Calculated properties

half-Heusler FeTiTe was studied in hybrid DFT (HSE06), where its calculated minimum direct energy gap equals 2.63 eV and its calculated band gap including spin-orbit coupling equals 2.01 eV.
Within DFT (r2SCAN), Re3Ni (P63/mmc) is found to have a net spin moment of 0.0 μ_B/atom.
The (0001) surface of YAg2Zn3 (P6/mmm) (slab: large) was studied in DFT (r2SCAN), where its adsorption energy E_ads of O at the r2SCAN level equals -0.627 eV.
Within DFT (r2SCAN), La2TiPd9 (No. 123) is found to have a calculated VBM–CBM gap of 0.0 eV.
The (100) face of Hf3Si2 (No. 127) was studied in DFT (r2SCAN), where its WF equals 3.8 eV.
CaAg8Cd3Si4Te8Se8 (No. 5) was studied in r²SCAN+rVV10, where its volume per atom equals 28 Å^3/atom.
Within DFT (r2SCAN), a neutral Mo vacancy in Gd2Mo3O12 (C2/c) (Mo-rich) is found to have a defect formation energy of 11.5 eV.
Within DFT (r2SCAN), Ni3RhGa4 (No. 146) is found to have a bulk modulus B0 of 170 GPa.
The (101) face of Ca2BiF2 (No. 139) was studied in DFT (r2SCAN), where its WF equals 3.7 eV.
Within hybrid DFT (HSE06), SiCCl3F3 (No. 12) is found to have a calculated VBM–CBM gap of 7.8 eV.
Within derived from HSE06, and from the study of a defect (r²SCAN, against HSE06's band edges), interstitial H in Y2Si2O7 (P21/m) is found to have a formation energy of H⁺ with the Fermi level at the H donor level of 2.01 eV.
Within DFT (r2SCAN), ScSbS3 (No. 62) is found to have a shear elastic modulus of 21 GPa and a Young's modulus (Y) of 51 GPa.
Within DFT (r2SCAN), the (01-15) face of ordered Hf0.75Ti0.25N (No. 166) is found to have a γ_surf of 1.9 J/m^2.
KPaO3 (No. 221) was studied in DFT (r2SCAN), where its formation energy per atom equals -3.4 eV per atom.
Interstitial nitrogen in tetragonal WSi2 was studied in DFT (r2SCAN), where its binding energy of a single interstitial N atom equals -3.13 eV, its volume occupied by a single inserted N atom equals 10.0 Å^3 and its net cell magnetic moment change ΔM for one added N atom equals 0.00 Bohr magnetons.
K2HfSe3 (No. 12) was studied in r²SCAN+rVV10, where its formation energy per atom equals -1.6 eV per atom.
LaMgHg (P-62m) was studied in r²SCAN+rVV10, where its degree of elongation of the equilibrium particle shape equals 1.03, its flatness of the equilibrium crystal shape equals 1, its surface area fraction of the dominant form on the equilibrium crystal shape equals 39 %, its weighted surface energy of the Wulff shape equals 1.074 J/m^2, its E_f of a 5 nm nanoparticle equals -0.266 eV per atom and its Wulff shape sphericity Ψ equals 0.97.
Ac3Al5O12 (No. 230) was studied in hybrid DFT (HSE06), where its calculated VBM–CBM gap equals 5.0 eV.
Within DFT (r2SCAN), In3SnO6 (R-3) is found to have a bulk modulus B0 of 152 GPa.
Tb2Pd5Ge2 (C2/m) (slab: large) was studied in RPBE (remark: −0.57 eV on another face), where its DFT-RPBE adsorption energy of atomic oxygen minus that of CO equals -0.035 eV.
The (0001) surface of LiSb2Te4 (R-3m) was studied in RPBE, where its E_ads(O) from RPBE equals 2.03 eV.
Rb4TlSbCl12 (No. 141) (without spin polarization) was studied in r²SCAN+rVV10, where its calculated VBM–CBM gap equals 1.2 eV.
Within hybrid DFT (HSE06), TiMoN2 (P63/mmc) is found to have a formation energy per atom of -0.9 eV per atom.
Within hybrid DFT (HSE06), CuMgInTe3 (I-42d) is found to have a formation energy per atom of -0.6 eV per atom.